Computed values

When tetragonal Ru2Si3 (P-4c2, No. 116) is calculated with derived from DFT (r2SCAN), the band gap of the r2SCAN starting point for G0W0 is 0.47 eV.
We ran DFT (r2SCAN) on FeVSbO6 (P42nm, No. 102) and found that its band gap of the r2SCAN starting point for G0W0 is 1.01 eV.
We ran derived from DFT (r2SCAN) on Ag2Ga2TeS3 (C2, No. 5) and found that its band gap of the r2SCAN starting point for G0W0 is 1.33 eV.
When CsY2CuSe4 (Cmcm, No. 63) is calculated with derived from DFT (r2SCAN), the band gap of the r2SCAN starting point for G0W0 is 1.16 eV.